Calculated properties

DFT (LDA) predicts that Sn2Si3Ge5C10 (C2) (remark: doubtful: it includes the strain energy of another functional's geometry) has an energy of mixing from SnSi4C5 and SnGe4C5 in the I-4m2 structure of 7.654 meV/atom.